Simulation summary

Calculations on a N_O center (next to 1 Nb and 2 Ru) in RuNbO₄ (space group P4̄2₁m) (sublattice concentration 1/16) with DFT-r2SCAN yield a unit cell dimension a of 4.785 Å, a c lattice constant of 5.820 Å, a ⟨d_NN⟩ (dopant site, 3-fold coordination) of 1.923 Å and a relative change in volume per atom of 0.322 %.